First-principles data

* Tl2PdSnSe4 (I4/mcm, No. 140), element: Tl: r²SCAN+rVV10, harmonic RMS displacement of Tl along one axis at 298 K (r2SCAN) 0.189 Å